1. AlB2N2P (100) surface [No. 44], 6.4 Å thick film: PBEsol mean nearest-neighbour (NN) spacing 1.532 angstrom, slab thickness between the outermost nuclei 5.445 angstrom, shortest interatomic distance d_min 1.304 angstrom
2. zinc-blende AlAs [F-43m], (110) surface, 10.0 Å film: r2SCAN mean nearest-neighbour (NN) spacing 2.437 angstrom, slab thickness between the outermost nuclei 8.445 angstrom, shortest interatomic distance d_min 2.415 angstrom
3. BN [Fmm2], sheet, 4 layers: rev-vdW-DF2 mean nearest-neighbour (NN) spacing 1.451 angstrom, vertical height h between the lowest and highest atoms 9.910 angstrom, average interlayer distance d 3.303 angstrom
4. wurtzite copper(I) iodide (10-10) surface [No. 186], 3.7 Å thick film: PBE mean nearest-neighbour (NN) spacing 2.550 angstrom, slab thickness between the outermost nuclei 1.709 angstrom, shortest interatomic distance d_min 2.550 angstrom
5. γ-lithium aluminate (001) surface, 6.3 Å thick film: PBEsol mean nearest-neighbour (NN) spacing 1.737 angstrom, slab thickness between the outermost nuclei 4.921 angstrom, shortest interatomic distance d_min 1.671 angstrom
6. beta-calcium digermanide (11-20) surface, 4.0 Å thick film: PBEsol mean nearest-neighbour (NN) spacing 2.559 angstrom, slab thickness between the outermost nuclei 2.305 angstrom, shortest interatomic distance d_min 2.322 angstrom
7. ordered Si0.75Ge0.25C, 2D sheet: PBE mean nearest-neighbour (NN) spacing 1.801 angstrom, vertical height h between the lowest and highest atoms 0.000 angstrom, a 6.281 angstrom, mean interatomic distance between silicon and its 3 nearest neighbouring atoms 1.796 angstrom, mean interatomic distance between germanium and its 3 nearest neighbouring atoms 1.867 angstrom
8. Pb3S2Se (010) surface [No. 71], 12.0 Å thick film: PBEsol mean nearest-neighbour (NN) spacing 2.778 angstrom, slab thickness between the outermost nuclei 9.159 angstrom, shortest interatomic distance d_min 2.730 angstrom
9. baddeleyite-type TiO2 [P21/c], (001) surface, 7.5 Å film: PBE mean nearest-neighbour (NN) spacing 1.833 angstrom, slab thickness between the outermost nuclei 6.860 angstrom, shortest interatomic distance d_min 1.779 angstrom
10. ferrous chloride [No. 166], 2D sheet, 3 ML: rev-vdW-DF2 mean nearest-neighbour (NN) spacing 2.449 angstrom, vertical height h between the lowest and highest atoms 14.63 angstrom, average interlayer distance d 5.901 angstrom
11. vacancy-ordered double perovskite cesium hexachlorostannate (111) surface [No. 225], 12.4 Å thick film: r2SCAN mean nearest-neighbour (NN) spacing 2.720 angstrom, slab thickness between the outermost nuclei 8.879 angstrom, shortest interatomic distance d_min 2.446 angstrom
12. ordered SnS0.5Se1.5 [No. 7], 2D sheet, 2 ML: r2SCAN+D3(BJ) mean nearest-neighbour (NN) spacing 2.644 angstrom, vertical height h between the lowest and highest atoms 9.369 angstrom, average interlayer distance d 6.185 angstrom
13. TaSiC2 [R3m], (11-20) surface, 4.8 Å film: PBEsol mean nearest-neighbour (NN) spacing 1.889 angstrom, slab thickness between the outermost nuclei 3.372 angstrom, shortest interatomic distance d_min 1.815 angstrom
14. thallium(I) oxide [No. 166], 2D sheet, 2 ML: r2SCAN+rVV10 mean nearest-neighbour (NN) spacing 2.523 angstrom, vertical height h between the lowest and highest atoms 9.471 angstrom, average interlayer distance d 6.435 angstrom
15. ordered Hf0.5Zr0.5S1.5Te0.5 [No. 8], 2D sheet, 2 ML: PBE+D3(BJ) mean nearest-neighbour (NN) spacing 2.589 angstrom, vertical height h between the lowest and highest atoms 9.532 angstrom, average interlayer distance d 6.169 angstrom
16. YF3 [Pnma], (010) surface, 3.5 Å film: PBE mean nearest-neighbour (NN) spacing 2.198 angstrom, slab thickness between the outermost nuclei 2.624 angstrom, shortest interatomic distance d_min 2.192 angstrom
17. ordered Hg0.4Zn0.6S (11-20) surface [No. 160], 3.9 Å thick film: PBEsol mean nearest-neighbour (NN) spacing 2.296 angstrom, slab thickness between the outermost nuclei 2.590 angstrom, shortest interatomic distance d_min 2.236 angstrom
18. ordered Mg0.5Zn0.5O (110) surface [No. 123], 8.5 Å thick film: PBEsol mean nearest-neighbour (NN) spacing 2.109 angstrom, slab thickness between the outermost nuclei 6.489 angstrom, shortest interatomic distance d_min 2.091 angstrom
19. silver, film with its surfaces parallel to the (0001) planes, thickness of about 7 Å, with substitution of the outermost Ag by Cu: PBE mean nearest-neighbour (NN) spacing 2.693 angstrom, vertical height h between the lowest and highest atoms 4.208 angstrom, substituent–host NN distance in the slab 2.693 angstrom
20. SrNi2Ge2 (101) surface [No. 139], 3.8 Å thick film: PBEsol mean nearest-neighbour (NN) spacing 2.387 angstrom, slab thickness between the outermost nuclei 3.131 angstrom, shortest interatomic distance d_min 2.256 angstrom
21. Bi2TeSe2 [C2/m], sheet, 1 layer: PBE+D3(BJ) mean nearest-neighbour (NN) spacing 2.929 angstrom, vertical height h between the lowest and highest atoms 7.423 angstrom, a 4.190 angstrom, lattice parameter b 7.250 angstrom
22. MgO [Fm-3m], (001) surface, 6.3 Å film: r2SCAN mean nearest-neighbour (NN) spacing 2.088 angstrom, slab thickness between the outermost nuclei 4.244 angstrom, shortest interatomic distance d_min 2.079 angstrom
23. IrCuAl3 (11-20) surface [No. 156], 8.4 Å thick film: PBE mean nearest-neighbour (NN) spacing 2.481 angstrom, slab thickness between the outermost nuclei 6.425 angstrom, shortest interatomic distance d_min 2.419 angstrom
24. Ni3Fe (100) surface [No. 139], 3.5 Å thick film: PBEsol mean nearest-neighbour (NN) spacing 2.372 angstrom, slab thickness between the outermost nuclei 1.661 angstrom, shortest interatomic distance d_min 2.370 angstrom